Within optB88-vdW//rev-vdW-DF2, the reaction AlH2(EtCp)* → AlH2* + (EtCp)* on Al/Ir-terminated IrAl(110) (remark: the same calculation in rev-vdW-DF2 missed its lab check; the path may rise further; only an estimate, as no saddle converged) is found to have a transition-state energy referenced to the vapour-phase reactant of -3.21 eV.

Within HSE06 ΔSCF on r2SCAN geometries, an O atom (of a hydroxyl; neighbours Ga at 1.95 Å (which has 3 O), In at 2.15 Å (6 O); H at 0.988 Å; 0.99 Å from the defect) at interstitial H (charge -1; as a hydroxyl; nearest metals Ga at 2.4 Å, In at 2.7 Å, In at 2.8 Å, Ga at 3.1 Å and Zn at 3.4 Å) in amorphous oxide with a metal composition of In:Ga:Zn = 1:3:2 (remark: a learned potential made the glass; metals trap two of the electrons, and in HSE06 such forms are almost never as stable as charge +1; without the cell's charged background, about 0.2 eV higher per unit of positive charge) is found to have an O 1s binding energy relative to the average for oxygen in the defect-free film of 0.68 eV.

Within ωB97M-V//ωB97X-D3(BJ), the gas-phase dissociative electron attachment e⁻ + SiH2(OMe)2 → SiH(OMe)2⁻ + H (remark: not checked against measurements) is found to have a minimum energy thermochemically required for the reaction at 0 K of 2.68 eV.

Reacted RuO4 (turned into CH3O4Ru (with CH3 from the slab, on Si)) on amorphous SiO₂ surface at a coverage of 4.1 Si-CH₃ groups per nm² (adsorbed at an areal density of 0.69/nm²) was studied in r2SCAN on r2SCAN+rVV10 geometries (remark: one small patch, and a learned potential made the glass; other products may be lower), where its E_vac(with adsorbate) − E_vac(without adsorbate) equals 0.05 eV.